DFT results

| Crystal | Case | Functional | Remark | d_min(Ta_ads-As_surf) [Å] | d_min(N_ads-In_surf) [Å] | Maximum change in Ta–N bond length upon adsorption [Å] | Maximum change in C–N bond length upon adsorption [Å] |
|---|---|---|---|---|---|---|---|
| Ta(NMe2)5 adsorbed on bare In0.5Ga0.5As(110) | adsorbed without dissociation, 0.51/nm² | r2SCAN+rVV10 | the alloy is an ordered stand-in | 3.06 | 2.25 | 0.293 | 0.030 |